First-principles data

| Crystal | Space group | Case | Functional | Remark | Average electron effective mass [mₑ] | experimental value |
|---|---|---|---|---|---|---|
| TiSi₂O₆ | C222 | - | GGA-PBE | doubtful | 3.42 | - |
| AlInB₂N₄ | Pm | +3% (010) biaxial strain, out-of-plane dimension fixed | r2SCAN meta-GGA | - | 0.30 | - |
| Al₃B₅N₆P₂ | P3m1 | - | rVV10 | doubtful: the gap is so narrow that the bands may be inverted | 0.07 | - |
| TiSiS4 | P2 | - | LDA+U | - | 1.12 | - |
| BAlAsN | P3m1 | - | DFT-LDA | - | 0.27 | - |
| spinel Y₂CdSe₄ | - | shear strain of +0.75% between the [110] and [001] directions | r2SCAN meta-GGA | - | 0.20 | - |
| HgBaF₂Cl₂ | R3̄m | - | GGA-PBE | - | 0.94 | - |
| zinc blende gallium phosphide | F4̄3m | - | PBE+D3 | doubtful | 0.19 | electron mass 0.25 m_e (n-type, cyclotron mass, B along [100], pulsed-field cyclotron resonance) |
| sodium hydroxide | R3m | shear strain of +2.25% between the [0001] and [112̄0] directions | mBJ | - | 0.61 | - |
| Zn₂CdTe₃ | P3m1 | - | GGA-PBE | - | 0.07 | - |
| AuNaBr₂ | R3̄m | pressure: 2 GPa | r2SCAN meta-GGA | - | 0.27 | - |
| ordered InSe₀.₆₂₅S₀.₃₇₅ | P3m1 | - | PBE+D3(BJ) | - | 0.10 | - |
| tetragonal tungsten trioxide | P4/nmm | -3% (001) biaxial strain, out-of-plane dimension fixed | GGA-PBE | doubtful | 0.25 | unstrained WO3 (P21/c): electron mass 0.9 m_e (298 K, approximate value) |
| kochkarite (Bi₄PbTe₇) | - | +1.5% (0001) biaxial strain | PBE+D3(BJ) | doubtful: the gap is so narrow that the bands may be inverted | 0.11 | Bi4PbTe7 (P-3m1): electron mass 0.29 m_e (strongly degenerate n-type, plasma edge reflectivity) |
| Ga₃In₂PAs₄ | R3m | pressure: 6 GPa | GGA-PBEsol | - | 0.04 | - |
| SnGe₂N₄ | R3m | - | GLLB-SC | - | 0.16 | - |
| TaScSn₂O₆ | Pmm2 | - | r2SCAN+rVV10 | - | 0.34 | - |
| ordered Sn₀.₇₅Si₀.₂₅C | Amm2 | Imm2 atomic arrangement | GGA-PBE | - | 0.31 | - |
| AlGa₂InO₆ | Cm | pressure: 9 GPa | GGA-PBE | - | 0.25 | - |
| ordered Mg₀.₅Zn₀.₅F₂ | I4₁/amd | - | rev-vdW-DF2 | - | 0.47 | - |
| In₄TeSeS₂ | - | 2D slab, uniaxial strain of +2% in the sheet plane, transverse to the shortest primitive vector | GLLB-SC | - | 0.23 | - |
| Zn7S6Se | Imm2 | - | mBJ | - | 0.25 | - |
| SnMgO2 | - | sheet, +2% biaxial strain in its plane | r2SCAN meta-GGA | - | 0.76 | - |
| SnHfSr₂O₆ | I4/m | -2% axial strain in the [110] direction | GGA-PBE | - | 0.38 | - |
| BaSnHf2O6 | Pmm2 | +1.6% biaxial strain in the (001) plane | GGA-PBEsol | doubtful | 0.89 | - |
| Zn4Se3Te | P3m1 | - | mBJ | - | 0.19 | - |
| Sn₃PO₄F₃ | R3 | - | GGA-PBE | - | 0.88 | - |
| Zr₂TiHfO₈ | I4̄2m | -0.75% axial strain in the [001] direction | GGA-PBE | - | 2.91 | - |
| Ti₂ZrBa₃O₉ | Pmm2 | - | GGA-PBE | - | 0.77 | - |
| Al₅Y₂N₇ | R3̄m | cell parameters taken from Y₂Sc₅N₇ | DFT-LDA | - | 0.43 | - |
| LaSb₅O₁₂ | R3̄m | +1% (0001) biaxial strain | DFT-LDA | - | 1.26 | - |
| rock salt potassium iodide | - | - | GGA-PBEsol | - | 0.32 | electron mass 0.536 m_e (polaron mass, low temperature, cyclotron resonance) |